Crystal, Symmetry, Method, Remark, Result
Rb2GeBr4, Pnma, "derived from HSE06, and from the study of self-trapping (r²SCAN, with the carrier's self-interaction removed)", -, computed band gap less the depth of the self-trapped hole's level 1.89 eV
TiPd5In4, Cmmm, DFT-r2SCAN, the magnetic order is undecided, net moment 0.00 μB/atom